First-principles data

| compound | space group | functional | calculated E_gap [eV] |
|---|---|---|---|
| monoclinic TlV(SeO4)2 | C2/m, monoclinic | HSE06 | 3.1 |
| monoclinic Ba5Si2N6 | C2/m, monoclinic | HSE06 | 2.0 |
| monoclinic radium cerium tantalum oxide (Ra2CeTaO6) | C2/m, monoclinic | HSE06 | 2.5 |
| CsMgSbCl6 | P312 | HSE06 | 4.3 |